Rb2CoAuO4 (Amm2); r2SCAN+U; m*_DOS (electrons): 6.4 m₀; conduction-band effective DOS at 300 K: 4.1e+20 cm⁻³; energy distance to the next-lowest conduction band with the same spin orientation: 0.11 eV; hole effective mass mh*: 19 m₀; valence-band density-of-states effective mass: 24 m₀; valence-band effective DOS at 300 K: 3e+21 cm⁻³
Ti6MnIn2 (P-62m); r²SCAN; calculated band-gap energy: 0.00 eV
Sb2OF8 (P2/c); r2SCAN+rVV10 shifted to the HSE06 gap; refractive index n along [010] at λ = 589 nm: 1.54; refractive index at 47° from [001] at a wavelength of 589 nm: 1.54; n(589 nm) at 31° from the a axis: 1.59
Y4Pt3Sn (Pmm2); r²SCAN; plasma frequency ωp: 3.50 eV; root-mean-square Fermi velocity: 3.92 ×10⁵ m/s; ρλ: 17.3 ×10⁻¹⁶ Ω m²; smallest principal plasma frequency: 1.78 eV; max. plasma freq.: 4.50 eV; electrical resistivity times electron mean free path (ρ·λ) for transport along the best axis: 10.2 ×10⁻¹⁶ Ω m²